Simulation summary

Crystal & Space group & Method & Result \\
\hline
monoclinic Ag$_{2}$In$_{2}$SeTe$_{3}$ & C2, #5 & MACE-MPA-0 (machine-learned potential) & ΔH$_{f}$ -0.4 eV per atom \\
rhombohedral Ti$_{7}$Co$_{6}$ & R$\bar{3}$m, #166 & SevenNet-0 (machine-learned potential) & Hill-averaged shear modulus G$_{H}$ 32.74 GPa; Hill Young's modulus E$_{H}$ 92.01 GPa; elastic stiffness constant C$_{11}$ 219.1 GPa; elastic stiffness constant C$_{12}$ 121.0 GPa; elastic stiffness constant C$_{13}$ 129.5 GPa; elastic stiffness constant C$_{33}$ 263.4 GPa \\